Computed values

## orthorhombic NiGe, -1% uniaxial strain along [001]
PET-OMAD-S (machine-learned potential) results
lowest optical phonon at the zone centre (negative if imaginary): 104.5 cm⁻¹

## MgAg2SnTe4 (#82), +2.4% uniaxial strain along [100], other dimensions held
MACE-MPA-0 (machine-learned potential) results
lowest optical phonon at the zone centre (negative if imaginary): 32.24 cm⁻¹

## Hg2Mg3S4Se (R3m)
DFT-r2SCAN results
lowest optical phonon at the zone centre (negative if imaginary): 19.84 cm⁻¹

## BaPb3S4 (#65), -0.8% uniaxial strain along [010]
DFT-r2SCAN results
lowest optical phonon at the zone centre (negative if imaginary): -68.80 cm⁻¹

## Cd4ZnSeTe4 (I-4m2), -0.75% biaxial strain in the (001) plane
PET-MAD-S 1.6 (machine-learned potential) results
lowest optical phonon at the zone centre (negative if imaginary): 30.21 cm⁻¹

## La2ZrTiGe2 (Immm)
DFT-PBEsol results
lowest optical phonon at the zone centre (negative if imaginary): 64.17 cm⁻¹

## hcp Ir, +3.6% biaxial strain in the (11-20) plane, other dimensions held
PET-OMat-S (machine-learned potential) results
lowest optical phonon at the zone centre (negative if imaginary): 89.42 cm⁻¹

## HfO2 (#29), at 10 GPa
DFT-PBEsol results
lowest optical phonon at the zone centre (negative if imaginary): 135.4 cm⁻¹
mean lattice thermal conductivity at 300 K: 17.15 W/(m K)
mean lattice thermal conductivity at 300 K with a single isotope of each element: 17.23 W/(m K)
measured: HfO2 (monoclinic, P21/c) at ambient pressure: thermal conductivity = 1.14 W/(m K)